DFT results

Formula & Case & Theory & Remark & Isotropic ¹⁷O hyperfine coupling [MHz] & Principal ¹⁷O hyperfine value (smallest in size) [MHz] & Principal ¹⁷O hyperfine value (middle in size) [MHz] & Principal ¹⁷O hyperfine value (largest in size) [MHz] \\
\hline
non-crystalline InGaZnO$_{4}$ & O atom (neighbours Ga at 1.79 Å (which has 3 O), In at 2.08 Å (5 O), In at 2.21 Å (6 O); 2.58 Å from the defect) at an O vacancy (charge +1; the missing O was bonded to 1 In, 1 Ga and 1 Zn; nearest metals Ga at 1.8 Å, In at 2.1 Å, Zn at 2.7 Å, Zn at 3.0 Å and Ga at 3.4 Å) & r2SCAN & not checked against measurements; a learned potential made the glass; this form is never the stable one in HSE06 & -64.0 & -48.0 & -48.0 & -95.0 \\